{"compound": "Si2Cl6 adsorbed on Si-terminated Mo3Si(110) precovered with 14.8 O per nm²", "system": "1.35 nm² cell", "method": "optB88-vdW//rev-vdW-DF2", "remark": "the same calculation in rev-vdW-DF2 missed its lab check on clean surfaces; the surface itself rearranges; the layer rearranges into a lower form than its reference; the layer has a lower arrangement that the search missed", "adsorption energy, with more negative values meaning stronger binding [eV]": -0.55}
{"compound": "gas-phase oxidative addition of CH3CH2I to MoBr4 to form Mo(C2H5)Br4I", "method": "PW6B95-D3(BJ)//ωB97X-D3(BJ)", "remark": "the same calculation in ωB97M-V missed its lab check on transition metals' reaction enthalpies", "enthalpy change from reactants to products at 298 K [kJ mol⁻¹]": 102.8}
{"compound": "outward diffusion of B at the Sc-terminated ScSi(010) surface", "system": "axes c < a < b, 1.7 B atoms/nm², from its most stable site up to 2.15 Å deep to that on the surface", "method": "r²SCAN+rVV10 on rescaled rev-vdW-DF2 geometries", "remark": "not checked against measurements; run without spin, though it may be magnetic; metastable, as a structure with a displaced host atom lies over 1 eV lower", "ZPE-uncorrected overall barrier [eV]": 0.48}
{"compound": "a single Ir adatom at a B step (with a triangular microfacet), with Zn in every second site of its edge, of Ir(111)", "method": "transition-state theory on PBEsol with r²SCAN+rVV10's prefactor", "remark": "the same calculation in r2SCAN+rVV10 missed its lab check on barriers; the adatom is metastable, as it's lower once it enters or rearranges the surface; the added element's arrangement is assumed; the prefactor is assumed, and may be tenfold off", "push-out rate per path for descending the step at 25 °C [s⁻¹]": 1100, "push-out rate per path for descending the step at 100 °C [s⁻¹]": 83000, "push-out rate per path for descending the step at 250 °C [s⁻¹]": 1.1e+07, "push-out rate per path for descending the step at 400 °C [s⁻¹]": 1.7e+08}
{"compound": "4H-SiC(000-1) with a full H monolayer on the surface C atoms, after 1.0 nm⁻² of the H have been replaced by Br", "system": "0.98 nm² cell", "method": "r²SCAN+rVV10", "remark": "from a provisional projection; on the hexagonally stacked one of this polytype's two terraces", "mean ICOHP of the intact C–Si back bonds before modification, for surface C bonded to 1 Br of the added atoms [eV]": -7.27, "back-bond strength as mean ICOHP after modification, intact C–Si bonds of surface C bonded to 1 added Br [eV]": -7.22}
{"compound": "amorphous In-Zn-O with In:Zn = 1:2", "system": "O atom (bonded to 2 In and 2 Zn; 3.32 Å from the defect) at interstitial H (charge -1; as H on metal; nearest metals Zn at 1.6 Å, Zn at 1.9 Å, In at 2.2 Å, Zn at 3.0 Å and In at 3.4 Å)", "method": "r²SCAN", "remark": "such values missed their lab check; a learned potential made the glass; usually not the lowest form at this charge", "¹⁷O QCC (C_Q) [MHz]": -1.90, "asymmetry parameter of the nuclear quadrupole interaction": 0.36}
{"compound": "a single Al adatom on bare monoclinic ZrO2(-111)", "method": "rev-vdW-DF2", "remark": "the same calculation in r2SCAN+rVV10 missed its lab check on metal adatoms", "adsorption energy relative to the free atom (negative = bound) [eV]": -2.328}
{"compound": "Si0.5Ge0.5(100)-(2×1), with one Cl on each dimer atom", "system": "etch step (*Si)GeCl3 → *SiCl + GeCl2(g) (GeCl2 leaving; once the site has reacted with 2 Cl2), at the Ge that starts bonded to Cl at 2.18, Cl at 2.18, Cl at 2.20, Cl at 2.77 and Si at 2.53 Å, whose 2.18 Å bond breaks, whose 2.53 Å bond breaks, 1.22 nm² cell", "method": "r²SCAN+rVV10", "remark": "includes the strain of a crowded layer; its k-points omit Γ, so the gap may be too wide; one random arrangement of the alloy", "slab valence band maximum (VBM) including surface states, relative to vacuum, before reaction [eV]": -6.57, "energy of the lowest unoccupied state of the initial slab, referenced to vacuum [eV]": -5.03}
{"compound": "Al2O3 on InGa3Zn2O8 (both amorphous)", "system": "added W atom (bonded to 5 O at 1.75 to 1.96 Å; 2.2 Å into the amorphous InGa3Zn2O8 from the interface) at W on Ga's site with added H (charge +4; 2.5 Å into the amorphous InGa3Zn2O8 from the interface) in a stack", "method": "HSE", "remark": "one small model of the interface; includes a wider rearrangement of the stack; an unsure alignment; a lower structure may be missing", "IAO-derived net atomic charge q(W) in the ground state [e]": 2.05}
{"compound": "first transition state of silicon wet etching by OH⁻, modelled as aqueous cleavage of the Si-Si bond of the cluster Si(SiH3)(OH)2-SiH3", "system": "2 further explicit waters, etchant at 1 mol/L, associative path; at this point: Si-O forms", "method": "B3LYP-D4/C-PCM", "Si–Si(leaving group) distance [Å]": 2.348, "magnitude of the imaginary frequency ν‡ [1/cm]": 92, "bond-forming Si–O distance [Å]": 2.472, "angle between the forming bond and the leaving-group bond [degrees]": 77}
{"compound": "ZrO2:Ce (Pca2₁, Ce on 12.5% of cation sites)", "system": "clamped to the polar phase's (111) plane at +2% biaxial strain, in its own lowest orientation, one quasi-random Zr28Ce4O64 cell", "method": "GGA-PBEsol", "remark": "not checked against measurements", "total energy difference with respect to the Pca2_1 ferroelectric film [meV per formula unit]": 0.0}
{"compound": "amorphous Ga-Zn-O with Ga:Zn = 1:1", "system": "Ga atom (bonded to 4 O; 3.59 Å from the defect) at an O vacancy (charge 0; the missing O was bonded to 2 Ga and 1 Zn; nearest metals Ga at 1.7 Å, Zn at 1.9 Å, Ga at 2.9 Å, Ga at 3.0 Å and Ga at 3.6 Å)", "method": "r²SCAN", "remark": "such values missed their lab check; a learned potential made the glass; includes a lasting rearrangement of the glass", "⁷¹Ga quadrupolar coupling constant C_Q [MHz]": -18.9, "asymmetry parameter of the nuclear quadrupole interaction": 0.30}
{"compound": "cubic HfN (hafnium nitride)", "space_group": "Fm-3m", "system": "suspended (111)-oriented film, 0.39 nm in thickness,, 3 atomic layers, both faces Hf-terminated", "method": "r²SCAN", "remark": "magnetic here, unlike the bulk, perhaps spuriously", "density of states at the Fermi level [states/(eV atom)]": 0.422}
{"compound": "A-lanthana", "system": "pair made of a substitutional N impurity at the O site and a substitutional N impurity at the O site, charge +2, spin 1, on the O site with 6 La at a mean 2.73 Å and the O site with 4 La at a mean 2.39 Å, about Cs symmetry", "method": "r²SCAN on HSE06 geometries", "net unpaired spin on all lanthanum atoms combined [electrons]": 0.26, "net unpaired spin on all nitrogen atoms combined [electrons]": 1.61, "net unpaired spin on all oxygen atoms combined [electrons]": 0.14}
{"compound": "As DB (neighbors: 2 Ga, 1 Al) near the Al2O3/GaAs(001) interface (As-terminated GaAs)", "system": "1.0 Å into the GaAs from interface 2, the lower As-terminated (001) face of GaAs against Al2O3, total charge 0, reaction: As-H + H2O → As-OH + H2", "method": "HISS + transition-state theory with a kT/h prefactor", "remark": "one path at one site in one model; more than one step, with one saddle converged; not checked against measurements", "log10(k_forward [s⁻¹]), ZPE included, at 125 °C": -23.6, "log10(k_forward [s⁻¹]), ZPE included, at 400 °C": -8.4, "zero-point-corrected log10 of the reverse reaction rate in s⁻¹ at 125 °C": -26.3, "zero-point-corrected log10 of the reverse reaction rate in s⁻¹ at 400 °C": -10.1}
{"compound": "interstitial H in non-crystalline In-Mg oxide of metal ratio In:Mg = 5:1", "system": "145-atom sample no. 6", "method": "HSE", "remark": "a learned potential made the glass; not checked against measurements; the RPA puts such levels lower in energy; the trap may ionise in a larger cell", "depth of the thermodynamic transition level ε(+1/-1) below the CBM, using the most stable site for each charge [eV]": -1.04}
{"compound": "alpha-quartz SiO2(0001) carrying 9.7 geminal silanols per square nanometre", "system": "band of the Si-O stretch of OH bonded to Si (3 modes per cell) at the reacting site before the step O-H* + SiMe3(NMe2) → O-SiMe3* + HNMe2, 1.4 nm² cell", "method": "r²SCAN+rVV10", "remark": "not checked against measurements; less sure, as it couples to atoms that were held", "integrated IR absorption intensity per cell, polarised along the surface normal [km/mol]": 91}
{"compound": "P63mc InN containing 2.0×10²¹ cm⁻³ of Se_N substitutional defects (6.25% of N sites)", "system": "periodic array of neutral dopants, at the undoped r2SCAN lattice, no spin-orbit coupling", "method": "r²SCAN", "remark": "not checked against measurements", "valence-band shift ΔEv relative to the undoped crystal, aligned at the host cores [eV]": -0.060, "valence-band-edge spectral weight after doping [%]": 94, "Se contribution to the valence band maximum [%]": 3.4}
{"compound": "oxygen vacancy in amorphous indium–gallium–zinc oxide (In:Ga:Zn atomic ratio 2:1:1)", "system": "171-atom sample no. 2", "method": "HSE06 + transition-state theory with r²SCAN prefactors", "remark": "a learned potential made the glass; not checked against measurements; corrected for the glass's own relaxation", "log10 of the defect diffusivity in cm²/s, charge +2, 100 °C": -17.3, "log10 of the defect diffusivity in cm²/s, charge +2, 200 °C": -13.6}
{"compound": "bare Cu(111)", "system": "C atom (bonded to O and 2 C; one of 2 alike) of intact adsorbed acetylacetone (enol), coverage 1.14 per nm²", "method": "PBEsol ΔSCF on r²SCAN+rVV10 geometries", "remark": "not checked against measurements", "core-level C 1s binding-energy shift (relative to C bonded to O and 2 C in gaseous Hacac, C-O 1.25 Å, C-C 1.43 to 1.50 Å, after adding the adsorbate-free surface's work function) [eV]": -2.09}
{"compound": "a-InGaZnO4 obtained at a quenching rate of 3 K ps⁻¹", "system": "O atom (bonded to 1 In, 1 Ga and 2 Zn; 3.41 Å from the defect) at an O vacancy with one H 2.2 Å away (charge -1; as H on metal; the missing O was bonded to 1 In, 1 Ga and 2 Zn; the metals nearest to the vacant site are Ga at 1.7 Å, Zn at 1.8 Å, Zn at 2.3 Å, In at 2.4 Å and Zn at 2.9 Å)", "method": "r²SCAN", "remark": "such values missed their lab check; a learned potential made the glass; metals trap two of the electrons, and in HSE06 such forms are almost never as stable as charge +1", "¹⁷O QCC (C_Q) [MHz]": 1.91, "asymmetry parameter of the nuclear quadrupole interaction": 0.59}
{"compound": "Hf0.5Zr0.5O2:Se in the polar Pca21 orthorhombic phase, 3.12% anion-site substitution", "system": "stress-free, one quasi-random Hf16Zr16O62Se2 cell, uniform polarization reversal with oxygen crossing the cation planes, through Pbcm", "method": "r²SCAN+rVV10", "remark": "not checked against measurements", "activation barrier for ferroelectric switching [meV per formula unit]": 92.1, "reaction energy of polarization switching, E_final − E_initial, without dopant rearrangement [meV per formula unit]": -1.3, "c-axis spontaneous polarization, half the polarization change on switching [μC/cm²]": 56.4}
{"compound": "Ga2O3 with an amorphous structure", "system": "Ga atom (neighbours O at 1.85, 1.87, 1.89, 1.97 and 2.12 Å; nearest metal Ga at 3.00 Å; 4.21 Å from the defect) at an O vacancy with one H 2.1 Å away (charge 0; as H on metal; the missing O was bonded to 2 Ga; the metals nearest to the vacant site are Ga at 1.2 Å, Ga at 2.2 Å, Ga at 3.2 Å, Ga at 3.5 Å and Ga at 3.5 Å)", "method": "HSE06 on r²SCAN geometries", "remark": "a learned potential made the glass; this form is never the stable one in HSE06", "local s spin magnetization inside the PAW sphere [electrons]": 0.001, "α minus β p-electron population in the atom's PAW sphere [electrons]": 0.001, "atomic d spin population ρd within the PAW radius [electrons]": 0.001}
{"compound": "CH3OH* → CH3O* + H* on Rh(111) precovered with 11.9 F/nm²", "system": "1.01 nm² cell", "method": "harmonic transition-state theory on rev-vdW-DF2", "remark": "this method missed its lab check on clean surfaces' barriers", "log10 k_fwd (s⁻¹) at 200 °C": -6.7, "log10 k_fwd (s⁻¹) at 300 °C": -3.1, "log10 k_fwd (s⁻¹) at 400 °C": -0.6, "log10 kb (s⁻¹ per site, unit coverages) at 300 °C": 8.4, "log10 γ (reaction probability per gas-phase collision with the surface, no blocking by the layer, 300 °C)": -8.2}